DFT results

compound & system & functional & remark & shortest bond from adsorbate Co to surface Si [angstrom] \\
\hline
CoCp2 adsorbed on bare NiSi(010), in the setting Pnma, whose b is the shortest axis & coverage 0.89 per nm², intact & vdW-DF2 & the slab relaxes otherwise than in r2SCAN+rVV10; partly dissociated, with a bond stretched by over 18%; the thin slab distorts; the surface is metastable, as it has a lower form; a bond of the surface opens & 2.33 \\